Task: estimate the WC result for Na2ZnS2 (P21/c) (remark: doubtful: it includes the strain energy of another functional's geometry).
Answer: ΔEf -0.99 eV/atom

Task: estimate the MACE-MPA-0 (machine-learned potential) result for PdCuSn2 (Pnnm).
Answer: ΔEf -0.28 eV/atom